Q: What does hybrid DFT (HSE06) give for TaHfLuO₆ [Cc]?
A: The computed E_g^dir is 5.82 eV, the mass density is 10.00 g cm⁻³ and the energy relative to the most stable decomposition products is 24 meV per atom.

Q: What does hybrid DFT (HSE06) give for SrFeZn2H8 [P-3m1]?
A: The computed E_g^dir is 3.54 eV.